Simulation summary

formula; symmetry; system; method; remark; result
L12 YPt3; Pm-3m, no. 221; geometry optimized at the r²SCAN level; r²SCAN with spin–orbit coupling + Boltzmann transport with a constant relaxation time; the same calculation in r2SCAN missed its lab check on Hall coefficients for a constant mean free path; normal Hall coefficient at 295 K (low field, negative for n-type conduction) 2.22 ×10⁻¹⁰ m³/C
zinc-blende ZnS(110), with one H2S for each top Zn, a third of them split into SH and H; -; "Cl atom (in ClMoO2; bonded to Mo) of the adsorbed product of the step S-H* + MoO2Cl2 → S-MoO2Cl* + HCl, surface concentration Γ = 0.82 nm⁻²"; HSE06 ΔSCF on r²SCAN+rVV10 geometries; "not checked against measurements; the surface is metastable, as it has a lower form; the product may have lower forms"; E_B(Cl 2p3/2) − E_B(Cl 2p3/2, Cl bonded to Mo in MoO2Cl2 gas) -2.37 eV
Pca21-phase Hf0.5Zr0.5O2 doped with 6.25% Ga and 6.25% Sc (cation-site basis) and containing 3.12% compensating O vacancies (O-site basis); -; 0 GPa, Hf14Zr14Ga2Sc2O62 quasirandom supercell, single configuration; r²SCAN; "not checked against measurements; a more distorted form of the stress-free polar phase is lower"; mean high-frequency relative permittivity 4.75
c-In2O3; -; Fe-for-In substitution, In site with 6 O ligands, mean bond length 2.19 Å, net spin moment 4 μB when the charge is +1 and 5 μB when it is 0; HSE06 + one-dimensional multiphonon theory; "the host also self-traps holes; such values missed their lab check badly, and real capture can be far faster"; "σ_p (direct multiphonon, 300 K, q = 0) 3.7e-15 cm²; σ_p (direct multiphonon, 150 K, q = 0) 5.9e-15 cm²; σ_p (direct multiphonon, 450 K, q = 0) 2.6e-15 cm²; nonradiative hole capture coefficient at 300 K, direct multiphonon emission, for a centre initially in charge state 0 1.9e-08 cm³/s; activation energy of the hole capture cross section near 300 K for charge state 0 -0.02 eV"
single tantalum solute atom on a substitutional site 1.8 Å below the (100) surface of rhodium; -; -; BEEF-vdW on rescaled rev-vdW-DF2 geometries; the same calculation in rev-vdW-DF2 missed its lab check on pure metals; "E_f(Ta_Rh) with respect to solid Ta and Rh -2.39 eV; energy of the impurity at this site relative to the same kind of site 3.7 Å deep (negative means more stable here) -0.51 eV"
hydroxylated monoclinic ZrO2(-111) facet bearing 4.5 bridging OH groups per square nanometer; -; reaction O-H* + Hf(MeCp)2Me2 → O-Hf(MeCp)2Me* + CH4 (Hf(MeCp)2Me2 = dimethylbis(methylcyclopentadienyl)hafnium), supercell area of 1.33 nm²; HSE06-D3(BJ)//r²SCAN+rVV10; "r2SCAN+rVV10 missed its lab check on barriers; a lower path may exist"; "activation energy E_a referenced to the adsorbed state 0.43 eV; ΔE‡ relative to the separated reactants -0.93 eV"
the aqueous cleavage of the Si-Si bond of Si(OH)-Si across the dimer of a nine-atom cage cut from Si(100) and capped with H (a cluster model of silicon) by F⁻; -; 3 further explicit waters, etchant at 1 mol/L, associative path; ωB97M-V/SMD//B3LYP-D4; this method missed its lab check; "effective activation Gibbs energy at 25 °C (maximum rise above the lowest preceding minimum, reactants included) 72.9 kJ mol⁻¹; log10(k_Eyring/s⁻¹) per bond at 25 °C with 1 mol/L etchant 0.0; log_10 of the per-bond second-order Eyring rate constant (M⁻¹ s⁻¹) at 25 °C in the dilute limit 0.0"
wurtzite GaN with As on 8.33% of the anion sites; -; stress-free, Ga48N44As4 cell, single domain; GGA-PBEsol; not checked against measurements; "elastic modulus C11 307 GPa; elastic modulus C12 115 GPa; elastic modulus C13 84 GPa; elastic modulus C33 346 GPa; elastic modulus C44 82 GPa"